compound & case & theory & unit cell dimension a [Å] & lattice constant b [Å] & geometric thickness (center to center of the outermost atoms) [Å] & average distance from the dopant site to its 3 nearest neighbors [Å] & relative change in area per atom [%] \\
\hline
TaTi2Se6 & P_Se (next to 3 Ti) in a sheet, dopant: P, 16.7% & r²SCAN & 3.534 & 18.50 & 3.122 & 2.401 & 0.036 \\